Simulation summary

In2Ga2Al3P7 (space group I-4m2), neutral antisite In on the Ga sublattice (In_{Ga}), supercell size: 28 atoms, reference: pure elements by revPBE+D3(BJ) (remark: doubtful: it includes the strain energy of another functional's geometry) -> energy of formation 0.41 eV
rhombohedral Bi (space group R-3m), (0001) surface plane, film thickness 7.8 Å by WC -> work function 4.02 eV [lab value: Bi (R-3m): work function = 4.22 eV (relatively uncertain value, photoemission)]
D0a Cu3Al, (100) surface plane, film thickness 4.2 Å by PBE -> electronic density of states near the Fermi level (within about 0.2 eV) 0.410 states/eV per atom
Cu3AlIn2O6 (space group C2/m) by PBEsol -> mass density 6.109 g/cc, mean nearest-neighbor separation 1.895 Å, a-axis length 5.463 Å, unit-cell parameter b 9.482 Å, cell parameter along the c axis 5.992 Å, angle β between the conventional lattice vectors a and c 108.0 °
InGa3Se3S (space group P3m1), In-site Sn (Sn_{In}), substituted fraction x = 1/4 by PBE+D3(BJ) -> computed max. energy gap near EF 0.518 eV, computed highest occupied to lowest unoccupied eigenvalue gap 0.000 eV
Ga4AlN5 (space group I-4) by PBEsol -> bulk modulus B 191 GPa
TaMoCN (space group P3m1), neutral Ta-site vacancy (V_{Ta}), 36-site supercell by PBE -> average displacement of first-nearest-neighbor atoms away from the defect site 0.083 Å, max. displacement of host atoms 0.211 Å
Sr2SbVO6 (space group Pm) by PET-OMat-S (machine-learned potential) -> atomic volume 16.2 Å³/atom